Simulation summary

Compound & Space group & Case & Theory & Result \\
\hline
BiInO4 & Cmmm, no. 65 & - & r²SCAN+rVV10 & average volume per atom 13 Å^3/atom \\
InSiTe3 & R-3 & (0001) surface & r²SCAN+rVV10 & VBM depth below vacuum 5.5 eV \\
CaMgBi & Pnma & - & r²SCAN+rVV10 & net magnetic moment μ 0.0 Bohr magnetons per atom \\
Ca2VO3 & P-3m1, no. 164 & - & DFT-r2SCAN & phonon MFP at 50% of cumulative κ_L at room temperature from the Boltzmann transport equation with r2SCAN 33.5 nm; four-phonon contribution to the total scattering rate of heat-carrying phonons at room temperature (BTE, r2SCAN) 6.7 % \\